According to r2SCAN+U, LiNi$_3$O$_4$ (#80) (element: Li) has an average binding energy of lithium to the host lattice of 4.09 eV, an average voltage for complete lithium deintercalation of 4.09 V, a volume expansion on Li insertion, relative to the empty host of 3.4 %, an energy above the convex hull of competing phases for the host emptied of all lithium of 114 meV atom⁻¹ and a max. strain at 100% Li removal of 5.9 %. At the r2SCAN+U level, Li$_7$Mn$_9$O$_{32}$Rh$_7$ (#160) (element: Li) shows an average binding energy of lithium to the host lattice of 4.57 eV, an average voltage for complete lithium deintercalation of 4.57 V, a volume expansion on Li insertion, relative to the empty host of 0.1 %, an energy above the convex hull of competing phases for the host emptied of all lithium of 163 meV atom⁻¹ and a max. strain at 100% Li removal of 0.2 %. At the r2SCAN+U level, Fe$_6$Li$_{10}$O$_{32}$P$_8$V (#1) (element: Li) shows an average binding energy of lithium to the host lattice of 3.64 eV, an average voltage for complete lithium deintercalation of 3.64 V, a volume expansion on Li insertion, relative to the empty host of 7.7 %, an energy above the convex hull of competing phases for the host emptied of all lithium of 72 meV atom⁻¹ and a gravimetric energy density as a cathode for Li-ion batteries of 802 Wh/kg. At the r2SCAN+U level, F$_2$Li$_2$O$_4$PV (#11) (element: Li) shows an average binding energy of lithium to the host lattice of 4.02 eV, an average voltage for complete lithium deintercalation of 4.02 V, a volume expansion on Li insertion, relative to the empty host of 8.9 %, an energy above the convex hull of competing phases for the host emptied of all lithium of 46 meV atom⁻¹ and a gravimetric energy density as a cathode for Li-ion batteries of 1089 Wh/kg. At the r2SCAN+U level, LiMgZnCoMn2O8 (P43) (element: Li) shows an average binding energy of lithium to the host lattice of 4.83 eV, an average voltage for complete lithium deintercalation of 4.83 V, a volume expansion on Li insertion, relative to the empty host of 0.0 %, an energy above the convex hull of competing phases for the host emptied of all lithium of 89 meV atom⁻¹ and a max. strain at 100% Li removal of 0.0 %. According to HSE06, Li2FeP4O12 (Pnna) (element: Li) has an average binding energy of lithium to the host lattice of 4.87 eV, an average voltage for complete lithium deintercalation of 4.87 V, a volume expansion on Li insertion, relative to the empty host of 6.0 %, an energy above the convex hull of competing phases for the host emptied of all lithium of 104 meV atom⁻¹ and a theoretical E$_g$ of the Li-free host of 1.51 eV.